Simulation summary

Cu(Si) alloy at 700 K | DFT-r2SCAN | free energy of segregation to grain boundaries -0.410 eV | segregation energy at the deepest site -0.515 eV | volume added per dissolved atom 0.768 Å³
Cu(Mn) alloy at 650 K | DFT-r2SCAN | free energy of segregation to grain boundaries -0.235 eV | segregation energy at the deepest site -0.346 eV | volume added per dissolved atom 3.48 Å³
Hf in Ni at 600 K | DFT-r2SCAN | free energy of segregation to grain boundaries -0.950 eV | segregation energy at the deepest site -1.10 eV | volume added per dissolved atom 9.13 Å³
Al(Na) alloy at 900 K | DFT-r2SCAN | free energy of segregation to grain boundaries -0.818 eV | segregation energy at the deepest site -0.920 eV | volume added per dissolved atom 9.49 Å³
Cu(K) alloy at 600 K | DFT-r2SCAN | free energy of segregation to grain boundaries -1.81 eV | segregation energy at the deepest site -1.99 eV | volume added per dissolved atom 16.7 Å³
Ni(Cd) alloy at 400 K | DFT-r2SCAN | free energy of segregation to grain boundaries -0.775 eV | segregation energy at the deepest site -1.06 eV | volume added per dissolved atom 8.14 Å³
Al(O) alloy at 600 K | DFT-r2SCAN | free energy of segregation to grain boundaries -0.250 eV | segregation energy at the deepest site -0.207 eV | volume added per dissolved atom 9.61 Å³
Cu(Na) alloy at 550 K | DFT-r2SCAN | free energy of segregation to grain boundaries -0.758 eV | segregation energy at the deepest site -0.889 eV | volume added per dissolved atom 7.10 Å³
Ag(C) alloy at 700 K | DFT-r2SCAN | free energy of segregation to grain boundaries -0.176 eV | segregation energy at the deepest site -0.491 eV | volume added per dissolved atom 10.6 Å³
Cu(Al) alloy at 600 K | DFT-r2SCAN | free energy of segregation to grain boundaries -0.137 eV | segregation energy at the deepest site -0.232 eV | volume added per dissolved atom 2.64 Å³
Cu(N) alloy at 750 K | DFT-r2SCAN | free energy of segregation to grain boundaries -0.586 eV | segregation energy at the deepest site -0.872 eV | volume added per dissolved atom 9.88 Å³
Cu(V) alloy at 600 K | DFT-r2SCAN | free energy of segregation to grain boundaries -0.330 eV | segregation energy at the deepest site -0.405 eV | volume added per dissolved atom 3.91 Å³